DFT results

[GGA-PBEsol] barium titanium nitride BaTiN₂ (P4/nmm, tetragonal): ΔEf = -1.41 eV per atom
[r²SCAN] palladium zinc boride Pd₆Zn₂B (Fm3̄m, cubic): ΔEf = -0.41 eV per atom
[r²SCAN] lanthanum iridium oxide La₃Ir₂O (C2/c, monoclinic): ΔEf = -1.49 eV per atom
[r²SCANh] zinc beryllium telluride ZnBeTe₂ (I4̄2d, tetragonal): ΔEf = -0.56 eV per atom
[HSE] orthorhombic perovskite LaVO₃: ΔEf = -3.25 eV per atom
[r²SCAN] Nb₂Si₃As (Cmcm, orthorhombic): ΔEf = -0.52 eV per atom
[r²SCAN] Li₂Y₃Au₃ intermetallic (P6₃/mcm, hexagonal): ΔEf = -0.69 eV per atom
[r²SCAN] niobium molybdenum sulfide NbMo₆S₈ (P1, triclinic): ΔEf = -0.84 eV per atom
[GGA-PBEsol] Ti3Nb3Pb2B (P-62m): ΔEf = -0.22 eV per atom
[GGA-PBEsol] LuPa3N4 (P4/nmm): ΔEf = -1.78 eV per atom
[r²SCAN] silver chromium selenide AgCrSe₂ (R3m, rhombohedral): ΔEf = -0.58 eV per atom
[r²SCAN+rVV10] BaPd₈Bi₂₄ intermetallic (Pm3̄, cubic): ΔEf = -0.21 eV per atom
[optB86b-vdW] Ru11BrClO47 (P1): ΔEf = -0.68 eV per atom
[r²SCAN] thallium nickel cobalt sulfide TlNiCo₂S₆ (P3̄1m, trigonal): ΔEf = -0.41 eV per atom
[r²SCAN+rVV10] Li₂NdCuOSeS (P4/nmm, tetragonal): ΔEf = -1.85 eV per atom
[r²SCAN+rVV10] lead lutetium bismuth telluride PbLu₆Bi₉Te₂₄ (R3m, rhombohedral): ΔEf = -0.72 eV per atom
[HSE] zinc zirconium nitride ZnZrN₂ (P2/m, monoclinic): ΔEf = -0.95 eV per atom
[r²SCAN] rhodium iridium boride RhIrB₂ (P6̄m2, hexagonal): ΔEf = -0.34 eV per atom
[r²SCAN] La₄AcNi₂Pd₂In (Pmmm, orthorhombic): ΔEf = -0.52 eV per atom
[r²SCAN+rVV10] strontium indium sulfide SrIn₂S₄ (Cccm, orthorhombic): ΔEf = -1.28 eV per atom
[r²SCAN] Zr₂RuPd₂ intermetallic (I4/mmm, tetragonal): ΔEf = -0.74 eV per atom
[r²SCAN+rVV10] Mg₂FeRu(P₂O₇)₂ (P1̄, triclinic): ΔEf = -2.32 eV per atom
[r²SCAN+D4] lithium aluminum tantalum selenide Li₆AlTa₂₄Se₄₉ (Cm, monoclinic): ΔEf = -0.98 eV per atom
[r²SCAN] ScAu₃Zn₂ intermetallic (P3̄m1, trigonal): ΔEf = -0.50 eV per atom
[r²SCAN+U] nickel iron oxide Ni₁₉FeO₂₀ (C2/m, monoclinic): ΔEf = -1.24 eV per atom
[HSEsol] Ag3ScSb2S6 (R-3): ΔEf = -0.59 eV per atom
[r²SCAN] SnB₃O₆ (P2₁/c, monoclinic): ΔEf = -2.23 eV per atom
[r²SCAN] platinum silver silicide Pt₂AgSi (Pnma, orthorhombic), NSP calculation: ΔEf = -0.42 eV per atom
[r²SCAN+rVV10] Sn₂TeS (P2₁/m, monoclinic): ΔEf = -0.37 eV per atom
[r²SCAN+rVV10] IrB₆O₁₂ (R3̄, rhombohedral): ΔEf = -2.06 eV per atom
[r²SCAN+rVV10] calcium bismuth nitride CaBiN (Pccm, orthorhombic): ΔEf = -0.70 eV per atom
[r²SCAN+rVV10] barium magnesium indium selenide Ba₂MgIn₂Se₆ (C2/m, monoclinic): ΔEf = -1.44 eV per atom